DFT results

With r2SCAN+rVV10, we obtain for half-Heusler YNiSb(110) with a Fe2P-type Pd2Si(10-10) overlayer a shortest distance across the interface of 2.29 angstrom and an interface dipole of 1.08 eV.
Calculations on α-CaF2(110) with a D03 LaMg3(110) overlayer with r2SCAN+rVV10 yield a shortest distance across the interface of 2.49 angstrom and an interface dipole of 1.80 eV.
With r2SCAN+rVV10, we obtain for orthorhombic BaPdS2(010) with an orthorhombic Zr3AlN(001) overlayer a shortest distance across the interface of 2.54 angstrom and an interface dipole of 0.598 eV.
Calculations on tetragonal InGaP2(100) [zincblende (110)] with a 1T-PtTe2(0001) overlayer with r2SCAN+rVV10 yield a shortest distance across the interface of 3.09 angstrom and an interface dipole of -0.254 eV.
With r2SCAN+rVV10, we obtain for Fm-3m Ag(100) on I4/mmm Ba4As2O(001) a shortest distance across the interface of 2.81 angstrom and an interface dipole of 1.76 eV.
With r2SCAN+rVV10, we obtain for monoclinic Ag2ZnSiO4(010) with a cubic YZn(100) overlayer a shortest distance across the interface of 2.01 angstrom and an interface dipole of -1.71 eV.
Calculations on tetragonal Ba4Sb2O(001) with a cubic TiN(100) overlayer with r2SCAN+rVV10 yield a shortest distance across the interface of 2.82 angstrom and an interface dipole of 0.468 eV.
With r2SCAN+rVV10, we obtain for orthorhombic Zn2SnO4(101) [spinel (111)] with a trigonal Ta2C(0001) overlayer a shortest distance across the interface of 2.15 angstrom and an interface dipole of 0.999 eV.
With r2SCAN+rVV10, we obtain for orthorhombic Ba2ZnAs2(010) with a cubic LaPd3(100) overlayer a shortest distance across the interface of 2.44 angstrom and an interface dipole of 2.32 eV.
With r2SCAN+rVV10, we obtain for tetragonal Ba2ZrO4(001) with a body-centered cubic Na(100) overlayer a shortest distance across the interface of 2.32 angstrom and an interface dipole of 1.65 eV.
Calculations on Fm-3m Ir2P(100) on R-3m CaGa2As2(10-14) with r2SCAN+rVV10 yield a shortest distance across the interface of 2.42 angstrom and an interface dipole of 1.62 eV.
With r2SCAN+rVV10, we obtain for cubic InSb(110) with a cubic Yb(110) overlayer a shortest distance across the interface of 2.91 angstrom and an interface dipole of -1.46 eV.